a free-standing (001) film of 6 cation layers cut from polar orthorhombic (Pca21) HfO2, polar axis c, 1×2 cell, with 2 × (OH⁻ added on the positive face and H⁺ added on the negative face), doped with 2 In for Hf and 1 O vacancy per 52 Å² cell, dopants in the middle layers by r²SCAN on r²SCAN+rVV10 geometries (remark: not checked against measurements) → solution energy (taking up bixbyite In2O3 and giving off monoclinic HfO2) 0.115 eV per In